When an Al_Ge-Si_Ge pair in alpha-quartz GeO2 (charge 0, spin 1/2, about C1 symmetry, nucleus: Ge with 4 O at 1.72 to 1.75 Å, 3.96 Å from the atom with the most spin) is calculated with hybrid DFT (HSE06) (remark: HSE06, which gave the structure, may spread the hole too far), the germanium-73 quadrupole coupling constant (QCC) is 17.5 MHz, the asymmetry of the EFG tensor is 0.56, the ∫(ρ↑ − ρ↓) dV over the atom's Voronoi cell is -0.001 electrons, the integrated s spin density inside the atomic PAW sphere is -0.001 electrons, the p-orbital spin population in the atom's PAW sphere is -0.001 electrons and the d-orbital spin population in the atom's PAW sphere is 0.001 electrons.